Calculated properties

r2SCAN+rVV10 gives tetragonal CdHgSe$_2$ (space group P$\bar{4}$m2) ((001) in-plane biaxial strain of -4.5%, no out-of-plane cell relaxation) a calculated minimum direct energy gap of 0.220 eV.
DFT-HSE06 gives monoclinic TaVO$_5$ (space group Pm) a calculated minimum direct energy gap of 2.552 eV.
DFT-PBEsol predicts that orthorhombic AuSi$_2$N$_3$ (space group Cmc2$_1$) (+1.2% biaxial strain parallel to (100)) has a calculated minimum direct energy gap of 1.773 eV.
DFT-PBE predicts that orthorhombic ScSr$_2$TaO$_6$ (space group Pmm2) (uniaxial [100] strain of +0.5%) has a calculated minimum direct energy gap of 1.591 eV.
HSE06@PBE gives monoclinic WMoSSe$_3$ (space group Cm) a calculated minimum direct energy gap of 1.786 eV.
DFT-HSE06 gives monoclinic TiPtS$_4$ (space group C2/m) a calculated minimum direct energy gap of 1.271 eV.
DFT (LDA) predicts that rhombohedral ScGaO$_3$ (space group R32) has a calculated minimum direct energy gap of 3.885 eV.
HSE06+D3(BJ)-ATM predicts that rhombohedral LiBiO$_3$ (space group R$\bar{3}$c) has a calculated minimum direct energy gap of 1.779 eV. In experiments on LiBiO3 (Pccn), the optical gap is 1.8 eV (diffuse reflectance).